Calculations on layered LiRhO2 with r2SCAN+rVV10 yield a mass per unit volume of 6.35 g/cm3, a ΔE vs. competing phases of -15 meV per atom and a cohesive energy of 4.74 eV per atom.
Calculations on La2C2Te (#63) with r2SCAN+rVV10 yield a mass per unit volume of 6.06 g/cm3, a ΔE vs. competing phases of 5 meV per atom, a cohesive energy of 6.28 eV per atom and a Fermi-level density of states of 0.38 per eV per atom.
With r2SCAN+rVV10, we obtain for RhGeTe (#61) a mass per unit volume of 8.55 g/cm3, a ΔE vs. competing phases of -106 meV per atom and a cohesive energy of 4.67 eV per atom.
With r2SCAN meta-GGA, we obtain for ordered Cs0.5Rb0.5PbF3 (#26) a mass per unit volume of 5.81 g/cm3, a ΔE vs. competing phases of 13 meV per atom and a cohesive energy of 3.93 eV per atom.
Calculations on Th2ZrNi4 (#71) with DFT (PBE) yield a mass per unit volume of 9.84 g/cm3, a cohesive energy of 5.76 eV per atom and a Fermi-level density of states of 0.80 per eV per atom.
With DFT-LDA, we obtain for ZrTi4Te4 (#87) a mass per unit volume of 7.06 g/cm3 and a Fermi-level density of states of 0.69 per eV per atom.
When Zn2TiO4 (spinel, Fd-3m) is measured, the density is 5.12 g/cm³. With r2SCAN meta-GGA, we obtain for Zn2TiO4 (Imma) a mass per unit volume of 5.34 g/cm3, a ΔE vs. competing phases of 31 meV per atom and a cohesive energy of 5.05 eV per atom.
Calculations on BaGa2SiTe6 (#97) with r2SCAN+rVV10 yield a mass per unit volume of 5.07 g/cm3, a ΔE vs. competing phases of 23 meV per atom and a cohesive energy of 3.47 eV per atom.
With r2SCAN+rVV10, we obtain for KLaSbH (#129) a mass per unit volume of 4.43 g/cm3, a ΔE vs. competing phases of 126 meV per atom, a cohesive energy of 3.37 eV per atom and a Fermi-level density of states of 0.32 per eV per atom.
With r2SCAN meta-GGA, we obtain for ThGeSb (#129) a mass per unit volume of 8.64 g/cm3, a ΔE vs. competing phases of 167 meV per atom, a cohesive energy of 4.77 eV per atom and a Fermi-level density of states of 0.51 per eV per atom.
Calculations on ZnAlF5 (#71) with r2SCAN meta-GGA yield a mass per unit volume of 3.87 g/cm3 and a cohesive energy of 4.63 eV per atom.
With r2SCAN+rVV10, we obtain for ThCr2Si2-type SrPd2Sb2 a mass per unit volume of 7.71 g/cm3, a ΔE vs. competing phases of 15 meV per atom, a cohesive energy of 4.10 eV per atom and a Fermi-level density of states of 0.35 per eV per atom.